Simulation summary

a-SiO$_2$ (4.1 OH/nm²), band of the C-C stretch of CH3 bonded to C (mixed with the N-C stretch of CH3 bonded to N; the higher in wavenumber of 2 such; one mode per cell) at the reacting site before the step O-H* + O-Hf(NEtMe)3* → (O)2Hf(NEtMe)2* + HNEtMe (earlier: Hf(NEtMe)4 binds at O-H and loses NEtMe as HNEtMe), cell covering 1.5 square nanometres / PBEsol (remark: such values missed their lab check in r2SCAN+rVV10; one small patch, and a learned potential made the glass) / ν̃_harm 1026 1/cm